Sr3Al8 (No. 71) / r²SCAN / L* value: 80 / redness (a*): -2 / yellowness (b*): -1 / chroma (C*_ab): 2
ordered ZnSe0.75S0.25 (No. 215) / HSE / calculated electronic band gap: 2.59 eV